When K3InO3 in C2/m is calculated with r2SCAN, the E_form is -1.55 eV atom⁻¹.

We ran r2SCAN on a (01-12)-oriented surface of Ta8Nb4N11 in R-3m and found that its γ_surf is 2.97 J m⁻².

We ran r2SCAN on ordered Mg0.2Zn0.8S in Pmn2_1 and found that its density ρ is 3.80 g/cm3, its energy above the convex hull of competing phases is 44 meV per atom and its energy of cohesion is 3.31 eV atom⁻¹.

We ran r²SCAN+rVV10 on RbDyTe2 in R-3m and found that its mean atomic volume is 36.6 Å^3/atom.

We ran r2SCAN on YCo2B4 in Immm and found that its density ρ is 6.03 g/cm3, its energy above the convex hull of competing phases is 238 meV per atom, its energy of cohesion is 5.75 eV atom⁻¹ and its DOS(EF) is 0.35 per eV per atom.

When D019 NbCo3 is calculated with r2SCAN, the mean atomic volume is 12.1 Å^3/atom.

When the (102) surface of Os2Te3Se in P21 is calculated with r2SCAN, the electron work function is 4.67 eV.

When Cs3AuI2 in P-3m1 is calculated with r²SCAN+rVV10, the mean atomic volume is 44.1 Å^3/atom.

We ran PBEsol on a neutral O vacancy (VO) in double perovskite Ba2CaOsO6 and found that its change in total cell magnetization due to one vacancy is 0.80 μB.

When Hf2InN in P63/mmc is calculated with r2SCAN, the elastic shear modulus is 97 GPa and the E-modulus is 241 GPa.

When ZnHfTeO6 in P312 is calculated with r2SCAN, the mean atomic volume is 11.9 Å^3/atom.

When a (103)-oriented surface of SrMgO2 in Pnma is calculated with r2SCAN, the γ_surf is 1.21 J m⁻².

Measurements on CoSe2 (Pnnm) find a density of 7.22 g/cm³ (hastite, calculated from X-ray cell). We ran r2SCAN on orthorhombic CoSe2 in Pnnm and found that its density ρ is 6.90 g/cm3, its energy above the convex hull of competing phases is -43 meV per atom, its energy of cohesion is 3.60 eV atom⁻¹ and its DOS(EF) is 0.29 per eV per atom.

We ran r2SCAN on cubic RbMgF3 and found that its mean atomic volume is 13.4 Å^3/atom.

We ran r²SCANh on Hf11MoN16 in P-4 and found that its net magnetization is 0.00 μB per atom.

We ran r²SCAN+rVV10 on a (0001)-oriented surface of CsLa2PS2 in P-3m1 and found that its semilocal IP is 1.61 eV and its electron affinity (semilocal DFT) is 0.21 eV.

When fluorite-type MnF2 is calculated with r²SCAN+U, the net magnetization is 0.00 μB per atom.

When SnPBr in P4_1 is calculated with r²SCAN+rVV10, with faces that a learned potential relaxed and DFT didn't, the E_f (5 nm NP, from slabs relaxed by MLIP, not DFT) is -0.321 eV atom⁻¹.

We ran r²SCAN+rVV10 on Cs7In7Al2S16 in P1 and found that its density ρ is 3.96 g/cm3, its energy above the convex hull of competing phases is 19 meV per atom and its energy of cohesion is 3.74 eV atom⁻¹.

We ran r2SCAN on MnCoSi2 in P21 and found that its elastic shear modulus is 114 GPa and its E-modulus is 288 GPa.

When Fe2W2MoO12 in P2_1/c is calculated with r²SCAN+U, the E_form is -1.96 eV atom⁻¹.

Experimentally, Co3V2O8 (Cmce) has a density of 4500 kg/m³. When Co3V2O8 in R-3m is calculated with r²SCAN+U, the density ρ is 4.71 g/cm3 and the energy above the convex hull of competing phases is 19 meV per atom.

When a (110)-oriented surface of La3GaO in Pm-3m is calculated with r2SCAN, the electron work function is 2.41 eV.

When NiPt2Sn6 in Immm is calculated with r2SCAN, the net magnetization is 0.00 μB per atom.